DFT results

formula  system  functional  remark  change in the top-interface n-type Schottky barrier height relative to the unmodified interface [eV]
TiN/Al0.67Sc0.33N/TiN stack in short circuit ((0001)-oriented wurtzite film, Ti-terminated (111) electrodes)  8 cation planes thick, ordered alloy with zigzag chains of the rarer cation, rock-salt TiN strained to fit the film, single domain, with Al in place of the metal of the electrode's first plane at its top interface, polarized toward the top interface  r2SCAN+rVV10  not checked against measurements; the electrode is strained by up to 5.6%  -0.14